DFT results

PBEsol gives CuRbCs4O2Te (#123) (remark: without LO-TO splitting) a highest zone-center phonon frequency of 608 cm-1.
rVV10 gives In4Sb2S3 (#164) a volume of 26.2 Å³/atom.
PBEsol gives AlGa2P2As (#44) (biaxially strained by +1% in the (010) plane) a calculated smallest direct gap of 1.525 eV.
r2SCAN+SOC gives ε1-Cu3Ge (Pmmn) (-0.75% biaxial strain in the (001) plane) a calculated band gap of 0.00 eV.